DFT results

[DD-PBE0 on HSE06 geometries] monoclinic ZrO2, Al–Ta complex (Al_Zr–Ta_Zr), charge -1, spin 1/2, about C1 symmetry, nucleus: Zr with 7 O at 2.04 to 2.28 Å, 3.4 Å from the atom with the most spin (remark: not checked against measurements): quadrupolar coupling constant of ⁹¹Zr = -20.0 MHz